Simulation summary

1. Ba$_{2}$RuAlO$_{6}$ (Fm$\bar{3}$m, No. 225), neutral Ba-site vacancy ($\mathrm{V_{Ba}}$), pure-element reservoirs, 30-atom supercell: SOGGA (remark: not the ground state; doubtful: it includes the strain energy of another functional's geometry) ΔE$_{f}$ 7.56 eV